DFT results

crystal & space group & functional & result \\
\hline
Ga4SiP2S & I-4 & DFT-r2SCAN & D$_{calc}$ 3.98 g/cm³; energy above the lowest-energy combination of other phases 36 meV per atom; cohesive energy 3.64 eV atom⁻¹ \\
TiNbB2 & Amm2 & DFT-r2SCAN & enthalpy of formation -0.88 eV atom⁻¹ \\